First-principles data

- monoclinic HfO2, La substitutional on Hf adjacent to a Nb substitutional on Hf, charge -1, spin 1/2, about C1 symmetry, nucleus: Nb with 7 O at 1.97 to 2.27 Å, part of the defect and with the most spin: DD-PBE0 on HSE06 geometries (remark: transition-metal guests' couplings missed their lab check; much of the isotropic part may be the PAW potential's error; the PAW potential put a test molecule's isotropic part far off; the orbital term is left out, and may be large) ⁹³Nb Fermi contact hyperfine coupling a_iso -248 MHz